r²SCAN predicts that hexagonal ZnS (zinc sulfide) (P6_3mc) (hexagonal wurtzite, shear plane (0001), shear direction [1-100], cell otherwise free to deform) has a d(Zn–S) of the most stretched bond at shear strain γ = 17.5% of 2.376 angstrom, a d(Zn–S) of the most stretched bond at shear strain γ = 21% of 2.396 angstrom, a d(Zn–S) of the most stretched bond at shear strain γ = 24.5% of 2.421 angstrom, a d(Zn–S) of the most stretched bond at shear strain γ = 28% of 2.458 angstrom, a d(Zn–S) of the most stretched bond at shear strain γ = 30.2% of 2.488 angstrom and a d(Zn–S) of the most stretched bond at shear strain γ = 31.5% of 2.514 angstrom.